Calculated properties

Li2ScBiS4 [#12]
functional: MACE-MPA-0 (machine-learned potential)
arithmetic mean of the Voigt and Reuss shear moduli: 22.04 GPa
Hill Young's modulus EH: 56.47 GPa

TaV2Nb3N6 [#189]
functional: PET-OMAD-S (machine-learned potential)
arithmetic mean of the Voigt and Reuss shear moduli: 203.8 GPa
Hill Young's modulus EH: 499.8 GPa
elastic tensor component C11: 542.7 GPa
elastic tensor component C12: 165.2 GPa
elastic tensor component C13: 155.0 GPa
elastic tensor component C33: 722.5 GPa

CsRbNaScF6 [#216]
functional: SevenNet-l3i5+D3(BJ) (machine-learned potential)
arithmetic mean of the Voigt and Reuss shear moduli: 21.84 GPa
Hill Young's modulus EH: 55.04 GPa
max. Γ phonon freq. (computed cell): 481.8 cm-1
enthalpy of mixing ΔH_mix from the Fm-3m end members Rb2NaScF6 and Cs2NaScF6: 2.933 meV atom⁻¹

Na2SbNbO6 [Fm-3m]
functional: SevenNet-0 (machine-learned potential)
arithmetic mean of the Voigt and Reuss shear moduli: 95.95 GPa
Hill Young's modulus EH: 241.8 GPa
elastic tensor component C11: 363.9 GPa
elastic tensor component C12: 69.65 GPa
elastic tensor component C44: 71.58 GPa
max. Γ phonon freq. (computed cell): 865.4 cm-1

YScIn2N4 [#8]
functional: SevenNet-0 (machine-learned potential)
arithmetic mean of the Voigt and Reuss shear moduli: 75.64 GPa
Hill Young's modulus EH: 195.4 GPa
Poisson's ratio (Voigt–Reuss–Hill average): 0.292
isotropic aggregate VP: 6.229 km s⁻¹
transverse wave speed cT in a polycrystalline solid: 3.377 km s⁻¹
ΘD (elastic): 475.5 K

MgGeO3 [#12]
functional: rigid-ion Morse (force field)
arithmetic mean of the Voigt and Reuss shear moduli: 31.43 GPa
Hill Young's modulus EH: 88.28 GPa
Poisson's ratio (Voigt–Reuss–Hill average): 0.404
isotropic aggregate VP: 6.600 km s⁻¹
transverse wave speed cT in a polycrystalline solid: 2.644 km s⁻¹
ΘD (elastic): 404.6 K
experiment: MgGeO3 (ilmenite structure, R-3): longitudinal speed of sound 7.97 km/s (polycrystal), transverse speed of sound 4.21 km/s (polycrystal)

BiSb3Te6 [Pm]
functional: PET-OMat-S+D3(BJ) (machine-learned potential)
arithmetic mean of the Voigt and Reuss shear moduli: 15.97 GPa
Hill Young's modulus EH: 40.68 GPa
experiment: Bi0.5Sb1.5Te3 (alloy, R-3m): shear modulus 21.1 GPa (initial sample before powdering, 4 mass% excess Te, ultrasonic), Young's modulus 40.1 GPa (polycrystal, mechanically alloyed, spark plasma sintered, nanoindentation)

Ga4Al3InSb8 [#160]
functional: SevenNet-l3i5 (machine-learned potential)
arithmetic mean of the Voigt and Reuss shear moduli: 16.88 GPa
Hill Young's modulus EH: 43.53 GPa
elastic tensor component C11: 58.53 GPa
elastic tensor component C12: 22.75 GPa
elastic tensor component C13: 20.96 GPa
elastic tensor component C33: 63.99 GPa

cubic spinel CdIn2O4
functional: r2SCAN meta-GGA
arithmetic mean of the Voigt and Reuss shear moduli: 47.54 GPa
Hill Young's modulus EH: 128.8 GPa
elastic tensor component C11: 188.2 GPa
elastic tensor component C12: 127.3 GPa
elastic tensor component C44: 64.12 GPa

TiV3Pd4Si4 [#6]
functional: SevenNet-l3i5 (machine-learned potential)
arithmetic mean of the Voigt and Reuss shear moduli: 53.66 GPa
Hill Young's modulus EH: 146.2 GPa
max. Γ phonon freq. (computed cell): 407.3 cm-1
Poisson's ratio (Voigt–Reuss–Hill average): 0.362
isotropic aggregate VP: 5.907 km s⁻¹
transverse wave speed cT in a polycrystalline solid: 2.744 km s⁻¹

ordered Ga0.2Al0.8N [#160]
functional: MACE-MPA-0 (machine-learned potential)
arithmetic mean of the Voigt and Reuss shear moduli: 111.8 GPa
Hill Young's modulus EH: 281.0 GPa
elastic tensor component C11: 372.9 GPa
elastic tensor component C12: 117.1 GPa
elastic tensor component C13: 85.45 GPa
elastic tensor component C33: 411.5 GPa

Na2CeYSe4 [#12]
functional: SevenNet-0+D3(BJ) (machine-learned potential)
arithmetic mean of the Voigt and Reuss shear moduli: 21.94 GPa
Hill Young's modulus EH: 55.80 GPa